Relaxed structures from a DFT study of these cases:
- Ta in place of one Al atom in the top plane of the Al/Ru-terminated RuAl(110) surface
- Ta in place of one Al atom 2.1 Å below the Al/Ru-terminated RuAl(110) surface
- Ta in place of one Al atom 4.2 Å below the Al/Ru-terminated RuAl(110) surface

They can include metastable forms, forms that only their symmetry keeps from distorting, and reference structures, such as a clean host or a free molecule. Many lattices were held, and may come from another functional. Learned potentials proposed many of the starting structures, and made any amorphous part.

A slab (35 Al, 36 Ru and 1 Ta atoms), relaxed in rev-vdW-DF2 with the first 24 atoms held:
72
Lattice="8.9748 0 0 -2.9916 8.4615 0 0 0 24.1" pbc="T T F"
Ru 4.487 0 5.5
Al 1.994 0.705 5.5
Ru -0.499 1.41 5.5
Al 5.983 2.115 5.5
Ru 3.49 2.821 5.5
Al 0.997 3.526 5.5
Ru -1.496 4.231 5.5
Al 4.986 4.936 5.5
Ru 2.493 5.641 5.5
Al 0 6.346 5.5
Ru -2.493 7.051 5.5
Al 3.989 7.756 5.5
Al 0 0 7.615
Ru 6.482 0.705 7.615
Al 3.989 1.41 7.615
Ru 1.496 2.115 7.615
Al -0.997 2.821 7.615
Ru 5.485 3.526 7.615
Al 2.992 4.231 7.615
Ru 0.499 4.936 7.615
Al -1.994 5.641 7.615
Ru 4.487 6.346 7.615
Al 1.994 7.051 7.615
Ru -0.499 7.756 7.615
Al 1.994 0.703 9.709
Ru -0.499 1.409 9.724
Al 5.985 2.114 9.713
Ru 3.49 2.821 9.715
Al 0.996 3.527 9.713
Ru -1.496 4.232 9.724
Al 4.986 4.939 9.709
Ru 2.492 5.642 9.726
Al 0 6.347 9.716
Ru -2.493 7.051 9.723
Al 3.988 7.756 9.716
Ru 1.497 8.46 9.726
Ru 6.475 0.704 11.837
Al 3.986 1.431 11.829
Ru 1.492 2.108 11.823
Al -0.997 2.821 11.842
Ru 5.488 3.534 11.823
Al 2.994 4.211 11.829
Ru 0.505 4.938 11.837
Al -1.99 5.649 11.842
Ru 4.481 6.337 11.837
Al 1.994 7.052 11.846
Ru -0.492 7.767 11.837
Al 5.979 8.454 11.842
Al 1.985 0.719 13.931
Ru 8.469 1.406 13.946
Al 5.978 2.133 13.921
Al 1.002 3.509 13.921
Ru -1.489 4.237 13.946
Al 4.995 4.923 13.931
Al -0.011 6.346 13.935
Al 3.999 7.757 13.935
Ru 4.486 0.007 13.966
Ru 3.49 2.821 13.96
Ru 2.494 5.635 13.965
Ru -2.493 7.052 13.954
Ru 6.454 0.738 16.048
Ru 1.488 2.122 16.048
Ru 5.491 3.521 16.048
Ru 0.525 4.904 16.048
Ru 4.501 6.318 16.048
Ru -0.512 7.785 16.048
Al 8.944 0.009 16.067
Al 3.968 1.432 16.125
Al -0.998 2.821 16.058
Al 3.012 4.21 16.125
Al -1.965 5.634 16.067
Ta 1.994 7.052 16.064

A slab (35 Al, 36 Ru and 1 Ta atoms), relaxed in rev-vdW-DF2 with the first 24 atoms held:
72
Lattice="8.9748 0 0 -2.9916 8.4615 0 0 0 24.1" pbc="T T F"
Ru 4.487 0 5.5
Al 1.994 0.705 5.5
Ru -0.499 1.41 5.5
Al 5.983 2.115 5.5
Ru 3.49 2.821 5.5
Al 0.997 3.526 5.5
Ru -1.496 4.231 5.5
Al 4.986 4.936 5.5
Ru 2.493 5.641 5.5
Al 0 6.346 5.5
Ru -2.493 7.051 5.5
Al 3.989 7.756 5.5
Al 0 0 7.615
Ru 6.482 0.705 7.615
Al 3.989 1.41 7.615
Ru 1.496 2.115 7.615
Al -0.997 2.821 7.615
Ru 5.485 3.526 7.615
Al 2.992 4.231 7.615
Ru 0.499 4.936 7.615
Al -1.994 5.641 7.615
Ru 4.487 6.346 7.615
Al 1.994 7.051 7.615
Ru -0.499 7.756 7.615
Al 1.998 0.704 9.714
Ru -0.499 1.41 9.725
Al 5.98 2.125 9.701
Ru 3.489 2.821 9.724
Al 0.997 3.526 9.714
Ru -1.495 4.23 9.723
Al 4.99 4.926 9.701
Ru 2.493 5.642 9.725
Al -0.003 6.347 9.714
Ru 6.48 7.052 9.727
Al 3.989 7.756 9.71
Ru 1.498 8.46 9.727
Al 0.002 0.001 11.842
Ru 6.475 0.724 11.814
Al 3.978 1.415 11.841
Ru 1.49 2.115 11.835
Al -0.994 2.83 11.84
Ru 5.485 3.526 11.846
Al 2.99 4.221 11.84
Ru 0.506 4.936 11.835
Al -1.983 5.637 11.841
Ru 4.495 6.328 11.814
Al 1.993 7.051 11.842
Ru -0.498 7.756 11.842
Al 1.982 0.724 13.942
Al 0.998 3.526 13.948
Ru 7.471 4.225 13.95
Al 0.014 6.327 13.942
Ru 4.45 0.001 13.96
Ru -0.48 1.436 13.962
Al 5.981 2.108 13.952
Ru 3.499 2.826 13.95
Al 4.989 4.943 13.952
Ru 2.476 5.615 13.963
Ru -2.454 7.05 13.96
Ta 3.989 7.756 14.005
Ru 1.482 2.104 16.05
Ru 5.486 3.526 16.021
Ru -0.498 7.757 16.033
Ru 6.471 0.746 16.118
Al 3.97 1.423 16.075
Al -0.99 2.849 16.085
Al 2.987 4.202 16.086
Ru 0.515 4.947 16.05
Al -1.974 5.629 16.074
Ru 4.499 6.305 16.118
Al 2 7.06 16.122
Al 5.978 8.453 16.122

A slab (35 Al, 36 Ru and 1 Ta atoms), relaxed in rev-vdW-DF2 with the first 24 atoms held:
72
Lattice="8.9748 0 0 -2.9916 8.4615 0 0 0 24.1" pbc="T T F"
Ru 4.487 0 5.5
Al 1.994 0.705 5.5
Ru -0.499 1.41 5.5
Al 5.983 2.115 5.5
Ru 3.49 2.821 5.5
Al 0.997 3.526 5.5
Ru -1.496 4.231 5.5
Al 4.986 4.936 5.5
Ru 2.493 5.641 5.5
Al 0 6.346 5.5
Ru -2.493 7.051 5.5
Al 3.989 7.756 5.5
Al 0 0 7.615
Ru 6.482 0.705 7.615
Al 3.989 1.41 7.615
Ru 1.496 2.115 7.615
Al -0.997 2.821 7.615
Ru 5.485 3.526 7.615
Al 2.992 4.231 7.615
Ru 0.499 4.936 7.615
Al -1.994 5.641 7.615
Ru 4.487 6.346 7.615
Al 1.994 7.051 7.615
Ru -0.499 7.756 7.615
Ru 4.487 0 9.734
Al 1.991 0.695 9.713
Ru -0.493 1.411 9.73
Al 5.994 2.11 9.714
Ru 3.499 2.797 9.704
Al 0.994 3.524 9.716
Ru -1.496 4.231 9.737
Al 4.989 4.937 9.716
Ru 2.484 5.664 9.704
Al -0.011 6.351 9.714
Ru 6.476 7.05 9.73
Al 3.992 7.767 9.713
Ru 6.482 0.704 11.849
Ru 5.523 3.513 11.85
Ru -0.498 7.756 11.849
Al 0 -0.001 11.855
Al 3.996 1.403 11.863
Ru 1.485 2.082 11.851
Al -0.979 2.806 11.855
Ta 2.992 4.23 11.853
Ru 0.461 4.948 11.85
Al 6.963 5.654 11.855
Ru 4.499 6.378 11.851
Al 1.988 7.058 11.863
Ru 4.488 -0.001 13.974
Al 1.994 0.689 13.97
Ru -0.49 1.41 13.961
Al 5.996 2.106 13.967
Ru 3.498 2.798 13.998
Al 0.989 3.524 13.967
Ru -1.496 4.23 13.956
Al 4.994 4.936 13.968
Ru 2.486 5.662 13.999
Al -0.012 6.353 13.967
Ru 6.475 7.049 13.961
Al 3.99 7.771 13.97
Ru 6.483 0.711 16.071
Al 3.989 1.39 16.125
Ru 1.498 2.117 16.059
Al -0.999 2.826 16.067
Ru 5.476 3.519 16.064
Al 2.992 4.229 16.109
Ru 0.508 4.941 16.064
Al -1.992 5.634 16.067
Ru 4.485 6.342 16.059
Al 1.994 7.07 16.124
Ru -0.5 7.748 16.071
Al -2.991 8.46 16.074
